Computed values

1. oxygen vacancy near the a-Al2O3/a-InGa3Zn2O8 interface, 2-coordinated site (all Al) in amorphous Al2O3, 1.9 Å away from interface 2: HSE06 (remark: one site in one model; this method missed its lab check) isotropic part of the 27Al hyperfine tensor at the atom with the largest spin, charge state +1 1087.8 MHz
2. an O vacancy near the interface of amorphous ZrO2 on amorphous Al2O3, 5.2 Å into the amorphous Al2O3 from interface 2, at a site bonded to 3 Al: HSE06 (remark: one site in one model; this method missed its lab check) isotropic part of the 27Al hyperfine tensor at the atom with the largest spin, charge state +1 645.9 MHz
3. oxygen vacancy (V_O) in the vicinity of the β-Ga2O3(-201)/amorphous Al2O3 interface, 3-coordinated site (all Al) in amorphous Al2O3, 3.4 Å away from interface 2: HSE06 (remark: one site in one model; this method missed its lab check) isotropic part of the 27Al hyperfine tensor at the atom with the largest spin, charge state +1 450.8 MHz
4. an O vacancy near the interface of amorphous Al2O3 on amorphous SiO2, 3.7 Å into the amorphous Al2O3 from interface 1, at a site bonded to 3 Al: HSE06 (remark: one site in one model; this method missed its lab check) isotropic part of the 27Al hyperfine tensor at the atom with the largest spin, charge state +1 262.0 MHz
5. interstitial H near the interface of Al2O3 on Al0.25Ga0.75N(0001), 5.0 Å into the amorphous Al2O3 from interface 1, the Ga face, (0001), of Al0.25Ga0.75N against Al2O3, bonded to 1 O at charge +1, bonded to 2 Al at charge -1: HSE06 (remark: one site in one model; the H stays a proton, with its electrons on the stack's own atoms; this method missed its lab check) isotropic part of the 27Al hyperfine tensor at the atom with the largest spin, charge state 0 366.4 MHz
6. oxygen vacancy near the a-Al2O3/a-InGaZnO4 interface, 3-coordinated site (all Al) in amorphous Al2O3, 4.2 Å away from interface 2: HSE06 (remark: one site in one model; this method missed its lab check) isotropic part of the 27Al hyperfine tensor at the atom with the largest spin, charge state +1 893.6 MHz
7. oxygen vacancy near the a-Al2O3/a-In3GaZn2O8 interface, 3-coordinated site (all Al) in amorphous Al2O3, 5.2 Å away from interface 2: HSE06 (remark: one site in one model; this method missed its lab check) isotropic part of the 27Al hyperfine tensor at the atom with the largest spin, charge state +1 288.4 MHz